Simulation summary

the reaction MoOCl4* → MoOCl3* + Cl* on Mo(110) precovered with 10.7 NH per nm², 1.12 nm² cell by rev-vdW-DF2 (remark: this method missed its lab check on clean surfaces' barriers; the layer rearranges into a higher form than its reference, and a lower one may exist; the clean surface's value is doubtful) => transition-state energy relative to that on the clean surface, both referenced to the gas phase 2.92 eV
RuO2* → RuO* + O* on Ru(0001) precovered with 3.9 O/nm², slab area 1.02 × 10⁻¹⁴ cm² per cell by rev-vdW-DF2 (remark: this method missed its lab check on clean surfaces' barriers; the layer rearranges into a higher form than its reference, and a lower one may exist; the clean surface was searched harder than the layer) => transition-state energy relative to that on the clean surface, both referenced to the gas phase 0.98 eV